Simulation summary

polar o-phase (Pca21) Hf0.5Zr0.5O2 (001) film with 6 layers of metal ions and vacuum on both sides, polar axis c, Hf and Zr in alternate planes, in-plane lattice relaxed, with areas as cut, with 1 × (OH⁻ added on the positive face and H⁺ added on the negative face) per 26 Å² cell | PBEsol on r²SCAN+rVV10 geometries (remark: not checked against measurements) | surface energy per unit area (mean of both faces, relative to the crystal and free H2O at 0 K): 1.2 J/m² | energy with respect to the bulk monoclinic (P21/c) phase and isolated H2O at 0 K: 373.2 meV per cation | total energy of the corresponding bulk phase relative to the bulk m-phase (P21/c): 55.8 meV per cation
substrate-free HfO2 film 6 cation layers thick, cut parallel to the (110) plane of the tetragonal P42/nmc crystal, ε_∥ = +1.5% (biaxial), both faces clean, symmetry constraints on, (hkl) in the 3.6 × 3.6 × 5.2 Å setting | HSE06 on r²SCAN+rVV10 geometries (remark: not checked against measurements; keeps its phase only while its symmetry is held) | surface energy per unit area (mean of both faces, relative to the equally strained crystal): 2.0 J/m² | energy with respect to strain-free monoclinic bulk (P21/c): 720.7 meV per cation | abs. face-to-face vacuum-level offset: 0.00 eV
a free-standing (001) film of 4 cation layers cut from polar orthorhombic (Pca21) ZrO2, polar axis c, with 1 × (OH⁻ added on the positive face and H⁺ added on the negative face) per 27 Å² cell | one-shot HSE06 on r²SCAN+rVV10 orbitals and geometries (remark: not checked against measurements) | surface energy per unit area (mean of both faces, relative to the crystal and free H2O at 0 K): 1.2 J/m² | energy with respect to the bulk monoclinic (P21/c) phase and isolated H2O at 0 K: 545.0 meV per cation | total energy of the corresponding bulk phase relative to the bulk m-phase (P21/c): 62.4 meV per cation